Calculated properties

Crystal  Space group  Case  Theory  Remark  Result  observed
the reaction AlH(CH3)2Cl* → AlH(CH3)2* + Cl* on Al/Rh-terminated RhAl(110)  -  -  rev-vdW-DF2  this method missed its lab check; a bond is so stretched that an adsorbate may be little more than its pieces; the barrier may be far too high, as the path may not begin at the reactant's lowest pose; only an estimate, as no saddle converged  activation barrier from the adsorbed reactant 0.26 eV  -
I_Ni defect 2.1 Å beneath the Al/Ni-terminated (110) surface of NiAl  -  -  r²SCAN+rVV10 on rescaled rev-vdW-DF2 geometries  the same calculation in rev-vdW-DF2 missed its lab check on pure metals; metastable, as a structure with a displaced host atom lies over 1 eV lower  substitution energy (I taken from gaseous HI minus ½ H2, Ni returned to ferromagnetic solid Ni) 5.51 eV; segregation energy (from the like site 4.2 Å deep, negative if this site is favored) -1.25 eV  -
methylated amorphous SiO<sub>2</sub> with 2.8 Si-CH<sub>3</sub>/nm² and 1.4 OH/nm² (model of SiOCH)  -  full inhibitor layer of butylamine (bound by BuNH2 + OH* → C4H10N* + H2O), 1.45 nm² surface unit cell, packing density 0.7 molecules/nm²  r²SCAN+rVV10  another form might fill its gaps; one patch of a glass that a learned potential made; the slab may have a lower form; this layer may not form  highest occupied level of the slab (relative to vacuum) -5.89 eV; lowest unoccupied level of the slab (relative to vacuum) -1.20 eV  -
the gas-phase reaction Al(CH3CH(CH2)CH3)2(N(CH3)2) → Al(CH3CH(CH2)CH3)(CH3CHCH2)(N(CH3)2) + CH3  -  -  r²SCAN-D4//PBE0-D3(BJ)  not checked against measurements  reaction enthalpy at 298 K 294.6 kJ/mol  -
second transition state in the aqueous cleavage of the Ti-N bond of Ti(OOH)(OH)2-NHTi(OH)3 (a cluster model of titanium nitride in peroxide) by HF2⁻  -  3 further explicit waters, etchant at 1 mol/L, a path on which the metal first binds the new group; at this point: Ti-F forms  ωB97M-V/SMD//B3LYP-D4  -  Ti-N Wiberg bond order (bond to the leaving group) 0.37; intrinsic atomic orbital charge on the central Ti 1.39 e; intrinsic atomic orbital charge on the leaving N -0.94 e; Ti-F Wiberg bond order (forming bond) 0.05  -
clean Mo(110)  -  ordered monolayer of the phosphonic acid C8H19O3P (R-PO(OH)2 → RPO3H* + ½ H2, R = octyl)  optB88-vdW on rev-vdW-DF2 geometries  not checked against measurements; a small difference, which magnifies errors  reaction energy per added molecule (on going from 3.58 to 4.09 per nm², negative if favourable) -4.2 eV; reaction energy per added molecule (on going from 4.09 to 4.77 per nm², negative if favourable) -4.5 eV  -
[VO<sub>2</sub>(OH)<sub>2</sub>]⁻ dissolved in water  -  tetrahedral, S = 0  B3LYP-D4/C-PCM with no outer waters  -  highest harmonic wavenumber 3784 cm-1  -
surface step Ta(CH<sub>3</sub>)<sub>3</sub>Cl<sub>2</sub>* + SiCl<sub>3</sub>* → Ta(CH<sub>3</sub>)<sub>3</sub>Cl* + SiCl<sub>4</sub>* on the silicon-terminated (10-12) face of TaSi<sub>2</sub>  -  -  RPBE//rev-vdW-DF2  this method puts whole depositions too far uphill  reaction energy (each species adsorbed separately) -0.03 eV  -
ordered Hf<sub>0.5</sub>Zr<sub>0.5</sub>O<sub>2</sub>  Pc  point defect Sb<sub>Hf</sub>, ordered alloy, lowest-energy configuration for each charge state  HSE06 hybrid DFT  not checked against measurements  relaxation volume (charge +1, Fermi level at the valence band top) 1.7 Å³; relaxation volume (charge +1, Fermi level at the conduction band bottom) 3.4 Å³; slope of the formation energy with tensile biaxial strain in the (001) plane (charge +1, Fermi level at the valence band top) -48 meV/%; slope of the formation energy with tensile strain under uniaxial stress along [100] (charge +1, Fermi level at the valence band top) -79 meV/%  -
vapor-phase oxidative addition (OA) step PtCl2(CO) + SiH4 → PtH(SiH3)Cl2(CO)  -  -  PW6B95-D3(BJ)//ωB97X-D3(BJ)  the same calculation in ωB97M-V missed its lab check on activation energies; part of the path wasn't followed, so the barrier may be higher  transition-state enthalpy at 298 K (relative to the separated reactants, singlet path, step 2 of 2) -90.4 kJ/mol  -
diamond cubic Si  Fd-3m  interstitial Co, in its lowest form at each charge  HSE06 hybrid DFT  the spin is unsure  transition level above valence band (+1/0) 1.10 eV; pressure coefficient of the transition level's height above the valence band (+1/0) 9 meV/GPa; pressure coefficient of the transition level's depth below the conduction band (+1/0) -26 meV/GPa  Si (Fd-3m): defect level above the valence band 0.31 eV (for Co, donor, assigned to interstitial Co, site assignment unconfirmed)
a-C:H with 36 at.% H (modeled as C<sub>96</sub>H<sub>54</sub>)  -  reaction C=C + HF → C(F)-CH of one molecule with one C=C bond, at one 1.34 Å bond picked for a low transition state, with the attacked C bonded to 3 C, and the double bond's other C to 1 H and 2 C at angles of 116° and 128° to the bond  PBE0-D3(BJ) on r²SCAN+rVV10 geometries  not checked against measurements; the glass is a bond-switching model  energy of the molecule beside the bond before it reacts (relative to the free gas and the empty glass) -0.32 eV  -